Simulation summary

crystal & space group & case & method & electron–hole binding energy of the lowest direct excitonic state [eV] & energy of the first bright exciton [eV] & n(589 nm) with excitonic effects & measured \\
\hline
Cs3YNb2O8 & P-3m1 & - & HSE06+BSE & 1.665 & 4.511 & 1.899 & - \\
beryllium monosulfide & P-3m1 & cell parameters taken from BeSe & HSE06+BSE & 0.849 & 4.936 & 2.227 & - \\
ordered Zr0.5Ti0.5O2 & C2 & - & G0W0+BSE & 0.622 & 4.072 & 2.296 & Zr0.5Ti0.5O2 (Pbcn): refractive index 2.2 (film, at 500 nm) \\
SrTiSi2O7 & Cmcm & - & HSE06+BSE & 2.466 & 4.738 & 1.797 & - \\
SrZrAs2O8 & C2/m & P = 8 GPa & HSE06+BSE & 0.857 & 4.904 & 1.940 & - \\
ordered NaCl0.5I0.5 & I-42d & - & HSE06+BSE & 0.899 & 3.828 & 1.789 & - \\
Na2CaGeCl6 & R3 & -0.75% biaxial strain in the (0001) plane & HSE06+BSE & 0.916 & 4.229 & 2.009 & - \\
CaTiTeO6 & P312 & - & HSE06+BSE & 1.177 & 3.399 & 2.084 & - \\